Q: What does HSE06 give for a Si-on-C antisite paired with a Si-on-C antisite (Si$_\text{C}$–Si$_\text{C}$) in 4H-SiC?
A: The total magnetic moment in charge state +2 is 0 μB, the total magnetic moment in charge state +1 is 1 μB and the total magnetic moment in charge state 0 is 0 μB.

Task: estimate the HSE06 result for a substitutional Hf impurity at the Al site paired with a substitutional Li impurity at the Al site (Hf$_\text{Al}$–Li$_\text{Al}$) in wurtzite AlN.
Answer: total magnetic moment in charge state +1 2 μB, total magnetic moment in charge state 0 1 μB and total magnetic moment in charge state -1 0 μB

Task: estimate the HSE06 result for a missing O atom paired with H at an interstitial site (v$_\text{O}$–H$_\text{i}$) in hexagonal La$_2$O$_3$ (P$\bar{3}$m1) (remark: the atom fills the vacancy).
Answer: total magnetic moment in charge state +1 0 μB

Q: What does HSE06 give for Si on Ga's site next to a vacancy of O in InGaZnO4 (P2/m) (an ordered alloy)?
A: The total magnetic moment in charge state +3 is 0 μB and the total magnetic moment in charge state +1 is 0 μB.